Computed values

1. polar orthorhombic HfO2 in Pca21, titanium-zirconium pair (TiHf–ZrHf), charge +1, spin 1/2, about C1 symmetry, nucleus: Hf with 7 O at 2.09 to 2.23 Å, 2.14 Å from the atom with the most spin: DFT-HSE06 (remark: hardly checked against measurements for such a metal; a lower, rearranged state exists; the electron may be partly the host's own; the isotropic part lacks core polarization) ¹⁷⁷Hf Fermi contact hyperfine interaction -17.5 MHz, ¹⁷⁷Hf anisotropic hyperfine parameter b (A∥ = a + 2b) -0.57 MHz